Computed values

* appearance of F⁺ from gaseous SF2 under electron impact (co-products: SF + 2 e⁻): CCSD(T)//ωB97X-D3(BJ) (remark: not checked against measurements) thermochemical threshold energy at 0 K 21.11 eV